According to vdW-DF, GaAl2P2Sb (Imm2) has a lowest optical phonon at the zone centre (negative if imaginary) of 75.02 cm⁻¹. At the PET-OMat-S (machine-learned potential) level, Mg2PdZn (P4/mmm) shows a lowest optical phonon at the zone centre (negative if imaginary) of 97.65 cm⁻¹. According to MACE-MPA-0 (machine-learned potential), Li4AlGa3O8 (P-3m1) has a lowest optical phonon at the zone centre (negative if imaginary) of -201.7 cm⁻¹. At the GFN1-xTB (tight binding) level, In2PAs (P-4m2) shows a lowest optical phonon at the zone centre (negative if imaginary) of 33.31 cm⁻¹. According to DFT (PBEsol), Ti2InC MAX phase has a lowest optical phonon at the zone centre (negative if imaginary) of 67.45 cm⁻¹. At the r2SCAN meta-GGA level, MgZnSn2O6 (R3) shows a lowest optical phonon at the zone centre (negative if imaginary) of 129.1 cm⁻¹. At the PET-OMat-S (machine-learned potential) level, cubic perovskite AgNbO3 shows a lowest optical phonon at the zone centre (negative if imaginary) of -196.6 cm⁻¹. According to DFT (PBE), Hg2SeTe (P-4m2) (uniaxial [001] strain of -4.5%, laterally clamped) has a lowest optical phonon at the zone centre (negative if imaginary) of 11.89 cm⁻¹.